Computed values

- rock-salt SrO (Fm-3m), ε_biax = +3% in the (110) plane, all other strains zero: TASK (remark: doubtful) conduction-band effective mass 0.55 mₑ; vs lab value: unstrained SrO (Fm-3m): electron mass = 0.77 m_e (polaron, Hall mobility)
- Ba4SiGe3N8 (P-4): GGA-PBEsol conduction-band effective mass 0.92 mₑ
- GaSCl (Amm2), (001) plane strained biaxially by -0.75%: r2SCAN+D4 conduction-band effective mass 0.32 mₑ
- CsRbK2Ca4Bi4 (I4mm): r²SCAN conduction-band effective mass 0.19 mₑ
- ordered Cd0.2Zn0.8Se0.6Te0.4 (Cm): GGA-PBEsol conduction-band effective mass 0.07 mₑ
- K3SbO4 (P-43n): SCAN conduction-band effective mass 0.49 mₑ
- GeSc2Te4 (I-4m2): r²SCAN conduction-band effective mass 0.46 mₑ
- C52H46Se4 (P-1): LDA (remark: doubtful) conduction-band effective mass 7.99 mₑ
- NaZnAsO4 (I-4): GGA-PBEsol conduction-band effective mass 0.43 mₑ
- AgNa2VSe4 (I-42m): GGA-PBEsol conduction-band effective mass 1.26 mₑ
- Na2PdBr6 (R-3): rev-vdW-DF2 conduction-band effective mass 1.67 mₑ
- Al4CN2Se (I-42m): mBEEF conduction-band effective mass 0.25 mₑ